Calculated properties

transition-state theory on PBE0-D3(BJ) predicts that the gas-phase reaction SiMeCl3 + NH3 → SiMeCl2(NH2) + HCl (remark: not checked against measurements; the barrier from the reactants' complex may be much higher) has a log10 of the rate per molecule in s⁻¹ under 100 Pa of the co-reactant (200 °C) of -3.0, a log10 of the rate per molecule in s⁻¹ under 100 Pa of the co-reactant (300 °C) of -2.0 and a log10 of the rate per molecule in s⁻¹ under 100 Pa of the co-reactant (400 °C) of -1.3.
r2SCAN+rVV10 on rescaled r2SCAN geometries gives the V_Mo–Cl complex in Mo3Al (space group Pm-3n, no. 223) (chlorine with 3 Al and 6 Mo in its coordination shell) (remark: not checked against measurements) a binding energy of interstitial Cl to the vacancy (positive if they attract, without zero-point energy) of 6.03 eV and a binding energy of interstitial Cl to the vacancy (positive if they attract, with zero-point energy from r2SCAN) of 6.06 eV.
one-shot HSE06 on r2SCAN+rVV10 orbitals and geometries gives a free-standing (111) film of 5 cation layers cut from polar orthorhombic (Pca21) Hf0.5Zr0.5O2 (polar axis c, Hf and Zr in alternate planes, with 1 × (O replaced by 2 F) on each face per 45 Å² cell) (remark: not checked against measurements; the k-mesh can miss a band edge) an electron affinity (from the bulk band edge, polarization's positive face) of 2.40 eV and an electron affinity (from the bulk band edge, polarization's negative face) of 3.89 eV.
DFT-r2SCAN gives interstitial Ir in amorphous ZrB2 (inserted into the largest voids, then relaxed, average over sites) (remark: this method missed its lab check; a learned potential made the glass; some hops end in hardly any well; other atoms move most in some hops; single hops understate the barrier to diffusion) a barrier of the easiest single hop of 2.25 eV and a solution energy at the easiest hop's saddle (against bulk Ir) of 1.43 eV.
DFT-r2SCAN gives an O atom (neighbours Zn at 1.98 Å (which has 4 O), In at 2.09 Å (5 O), In at 2.30 Å (6 O), In at 2.31 Å (5 O); 2.71 Å from the defect) at interstitial H (charge -1; as H on metal; nearest metals In at 1.8 Å, In at 2.6 Å, In at 2.7 Å, In at 3.0 Å and In at 3.1 Å) in In-Zn-O in the amorphous phase (In:Zn at. ratio 5:1) (remark: not checked against measurements; a learned potential made the glass; usually not the lowest form at this charge; without the cell's charged background, about 0.2 eV higher per unit of positive charge; with the core hole its sign may differ) an initial-state O 1s binding-energy shift (relative to its element's mean in the defect-free film) of 0.18 eV and an initial-state O 1s binding-energy shift (relative to the same atom without the defect) of -0.42 eV.
r2SCAN+rVV10 gives the reaction O-H* + Ti(NMe2)4 → O-Ti(NMe2)3* + HNMe2 (first ligand exchange) on hydroxylated anatase TiO2(001), with 4.7 terminal OH per nm² (1.28 nm² cell) a zero-point correction to the reaction energy (from the separated reactants to the separated products) of 0.02 eV.
DFT-r2SCAN gives beryllium-doped wurtzite ZnO (25% of cation sites) ((0001) growth plane, 0% biaxial strain, one quasi-random Zn36Be12O48 simulation cell, free of domain walls) (remark: the same calculation in r2SCAN+rVV10 missed its lab check) a piezoelectric constant d33,f of a clamped film (along its normal) of 4.07 pm/V.
scalar-relativistic r2SCAN gives the F–Fe pair (neutral atoms, isolated) (putative electronic ground state) a highest occupied orbital energy (0.125 Å apart) of -6.26 eV, a highest occupied orbital energy (0.15 Å apart) of -5.53 eV, a highest occupied orbital energy (0.2 Å apart) of -5.19 eV, a highest occupied orbital energy (0.25 Å apart) of -4.65 eV, a highest occupied orbital energy (0.3 Å apart) of -4.91 eV and a highest occupied orbital energy (0.35 Å apart) of -5.20 eV.
r2SCAN+rVV10 on rescaled r2SCAN geometries gives nitrogen diffusing interstitially in TiSi2 (space group Fddd, no. 70) (remark: not checked against measurements) a migration barrier for diffusion in three dimensions (without zero-point energy) of 1.01 eV and a migration barrier for diffusion in three dimensions (with zero-point energy from r2SCAN) of 0.97 eV.
HSE06 on r2SCAN geometries gives an O atom (bonded to 2 In and 2 Zn at 1.96 to 2.25 Å) in In-Ga-Zn oxide (amorphous, 2:1:2 metal atomic ratio) (no defects, quench #1) (remark: such values missed their lab check; a learned potential made the glass) a quadrupole coupling C_Q of ¹⁷O of -3.02 MHz.
rev-vdW-DF2 gives CH2CNHCH2(ads) → CH2CNHCH(ads) + H(ads) on the Co(0001) surface (remark: not checked against measurements) a reaction energy (each species adsorbed separately) of -0.10 eV.
optB88-vdW//rev-vdW-DF2 predicts that AlHI* on Al/Ni-terminated NiAl(110) (remark: the same calculation in rev-vdW-DF2 missed its lab check) has a formation energy (against Al(s) and HI(g)) of -2.14 eV.
DFT-r2SCAN gives a dangling bond of O3≡Si• type near the SiO2/Si0.75Ge0.25(110) interface (Si0.75Ge0.25 strained to Si) (4.3 Å into the amorphous SiO2 from interface 2, total charge 0, reaction: Si• + H2O → Si-OH + H) (remark: one path at one site in one model; an end point may not be fully relaxed; only H's modes are counted, with one too many at the saddle; not checked against measurements) a zero-point correction to the forward barrier (with hydrogen) of 0.005 eV, a zero-point correction to the forward barrier (with deuterium) of 0.004 eV, a zero-point correction to the reverse barrier (with hydrogen) of 0.259 eV, a zero-point correction to the reverse barrier (with deuterium) of 0.183 eV, a zero-point correction to the reaction energy (with hydrogen) of -0.254 eV and a zero-point correction to the reaction energy (with deuterium) of -0.180 eV.
a collision-limit estimate on CCSD(T)//PBE0-D3(BJ) gives the gas-phase reaction Sb(NH2)3 → Sb(NH2)2 + NH2 (remark: not checked against measurements) a log10 of an upper bound on the high-pressure rate constant in s⁻¹ (200 °C) of -13.1, a log10 of an upper bound on the high-pressure rate constant in s⁻¹ (300 °C) of -7.6 and a log10 of an upper bound on the high-pressure rate constant in s⁻¹ (400 °C) of -3.8.
r2SCAN + Boltzmann transport with a constant mean free path gives MgIr2 (space group P63/mmc) (r2SCAN structure) (remark: not checked against measurements) a transverse orbital magnetoresistance Δρ/ρ (averaged over three axes, with field times mean free path at 100 T nm) of 2.5 %, a transverse orbital magnetoresistance Δρ/ρ (averaged over three axes, with field times mean free path at 1000 T nm) of 44 %, a longitudinal orbital magnetoresistance Δρ/ρ (averaged over three axes, with field times mean free path at 100 T nm) of 1.1 % and a longitudinal orbital magnetoresistance Δρ/ρ (averaged over three axes, with field times mean free path at 1000 T nm) of 15 %.
DFT-HSE06 gives a substitutional molybdenum impurity at the silicon site in sinoite (Si2ON2) an emission width at 300 K (electron capture at charge +1) of 0.76 eV.